* monoclinic MoVS2Se2 in No. 6, neutral vacancy on the selenium sublattice (site 3 of 4), 24-atom cell: LDA density of electronic states g(E) within roughly 0.4 eV on either side of the Fermi level 0.244 states/eV per atom, cell spin magnetic moment 0.000 μ_B, largest on-site spin moment 0.000 μ_B
* orthorhombic Sr2AuGe3 in No. 69, substitutional zinc impurity at the gold site, 1 in 4: HSE06 density of electronic states g(E) within roughly 0.4 eV on either side of the Fermi level 0.204 states/eV per atom